Calculated properties

crystal; symmetry; case; functional; remark; substitutional energy [eV]
PtSr3; P312; K replacing Sr (K_Sr), sublattice concentration 1/18; OFR2; doubtful: it includes the strain energy of another functional's geometry; 0.93
ScSbSe2Te; -; S replacing Te (S_Te) (next to 3 Sb) in a sheet, sublattice concentration 1/6; AM05; doubtful: it includes the strain energy of another functional's geometry; -0.28
WC-type zirconium monotelluride; -; I replacing Te (I_Te), sublattice concentration 1/18; r2SCAN; -; 1.36
Al2Ag2La; Cmme; Au replacing Ag (Au_Ag) (4-fold site), sublattice concentration 1/12; HSE06; -; -0.99